When the hexagonal Cr-Pd-Cu compound CrPd3Cu3(0001) surface [P6_3/m, no. 176] (4.4 Å slab) is calculated with DFT (r2SCAN) (remark: not the ground state), the surface energy is 1.5 J/m2.